Computed values

Q: What does r²SCAN+D4 give for orthorhombic SiS2 (+0.8% (001) biaxial strain)?
A: The calculated min. direct gap is 3.534 eV.

Q: What does r2SCAN meta-GGA give for ZrPtSi in F-43m?
A: The calculated band gap is 1.58 eV.